DFT results

Q: What does HSE06 give for Cl on C's site next to N on C's site in 4H-SiC (P63mc) (remark: Cl_C–N_C(+4) may not be converged)?
A: The magnetic moment (q = +4) is 0 μB.

Task: estimate the r2SCAN+rVV10 result for a (100)-oriented surface of Nb1 Te4 (P4/mcc) (terminated by Te over Te and Nb).
Answer: E_surf 0.27 J/m2

Task: estimate the r2SCAN result for a (10-10)-oriented surface of Ba3 Ca1 Ir2 O9 (P-3m1) (terminated by half a plane of O over O).
Answer: outward relaxation of surface O atoms relative to the slab center -0.29 angstrom

Q: What does r2SCAN with HSE06 band edges give for La on Sr's site in BaSr3F8 (Pm-3m) (in the growth that favours it most) (remark: further charges may be stable)?
A: The formation energy at the VBM for charge state +1 is -7.07 eV.

Q: What does r2SCAN give for a (001)-oriented surface of Sn1 Yb1 (P4/mmm) (terminated by Yb over Sn and, on the other side, terminated by Sn over Yb)?
A: The mean E_surf is 1.44 J/m2 and the mean surface stress (fxx + fyy)/2 (tension positive) is 0.5 N/m.

Task: estimate the HSE06 result for a configurationally random alloy of PtxPd1−xS (x = 0.5) (P4_2/m).
Answer: computed smallest direct gap 1.17 eV and computed band-gap bowing 0.30 eV

Q: What does r2SCAN give for a (110)-oriented surface of N1 O3 Ti4 (Pm-3m) (terminated by half a plane of Ti2O2 over Ti2ON)?
A: The outward relaxation of surface Ti atoms relative to the slab center is -0.34 angstrom and the outward relaxation of surface O atoms relative to the slab center is -0.09 angstrom.

Task: estimate the r2SCAN with HSE06 band edges result for magnesium on the thallium site in K1 O2 Tl1 (R-3m) (remark: further charges may be stable).
Answer: number of unpaired electrons per defect of charge +1 0.00, number of unpaired electrons per defect of charge 0 1 and number of unpaired electrons per defect of charge -1 0.00

Task: estimate the r2SCAN result for a (010)-oriented surface of alpha-Ga4GeO8 (terminated by Ga4GeO8 over Ga4GeO8).
Answer: position of filled surface states above the valence band edge 0.43 eV, unoccupied surface-state depth (Ec − Ess) 0.14 eV and direction-averaged surface stress (tensile positive) 1.0 N/m

Q: What does r2SCAN give for tetragonal BaWO4?
A: The computed direct band gap with SOC is 5.24 eV.

Q: What does HSE06 give for a (110)-oriented surface of Dy2 S5 Zr1 (Pnma) (terminated by S over 2 S, from the bulk band edges) (remark: 4f levels left out)?
A: The E_vac − E_VBM is 6.15 eV.

Task: estimate the r2SCAN result for a (013)-oriented surface of As1 Te1 Ti1 (Immm) (terminated by Te over Ti, As and Te).
Answer: direction-averaged surface stress (tensile positive) 1.2 N/m